Simulation summary

Na9SbP2 in #71 by PET-MAD-S 1.6 (machine-learned potential) (remark: doubtful: the cell and its end members may not have kept one structure) → energy of mixing from Na3P and Na3Sb in the Fm-3m structure 8.554 meV/atom